Computed values

ωB97M-V//r2SCAN+rVV10 predicts that the reaction Hf(C2H5)* + Cl* + C2H6(g) → Hf(C2H5)2* + HCl(g) at a top Hf atom (originally bonded to 4 O and 3 Cl) on Cl-terminated (-111) surface of monoclinic HfO2 with 9.2 Cl atoms per nm² (1.31 nm² supercell) (remark: not checked against measurements; includes the strain of a crowded layer; may include a rearrangement of the surface) has a reaction energy of the ligand's uptake of 2.13 eV.